GaIn3PSb3 (R3m, #160), (11-20) surface, 4.4 Å thin film
functional: HISS
calculated minimum direct energy gap: 2.206 eV

PtY2Si3 (P6/mmm, #191), Cu_Pt, 1 out of 4
functional: HSE06
DOS near EF (about ±0.4 eV): 0.279 states/eV per atom

RuScK2O6 (Fm-3m, #225)
functional: r²SCAN+rVV10
DOS near EF (about ±0.4 eV): 0.389 states/eV per atom

Ag4Al3 (C2/m), (001) surface, 13.0 Å film
functional: HSE06
calculated band gap: 0.00 eV

Al3Zr2 (P4/m, #83), (110) surface, 14.0 Å thin film
functional: r²SCAN+D3(BJ)
vacuum work function: 3.59 eV

InZnAsSe (R3m, #160), Ga_Zn, 1 out of 7
functional: mTASK
calculated largest energy gap near the Fermi level: 0.981 eV
calculated ε(lowest unoccupied) − ε(highest occupied): 0.000 eV

HfGeO4 (P21212, #18), Ge_Hf^0, calculated in a cell of 24 atoms
functional: r2SCAN
avg. 1NN radial relaxation around the defect (+ outward, − inward): -0.117 Å
maximum host-atom displacement Δr_max: 0.160 Å

GaIn2PtZr4 (I4/mmm, #139)
functional: HSE06
calculated band gap: 0.00 eV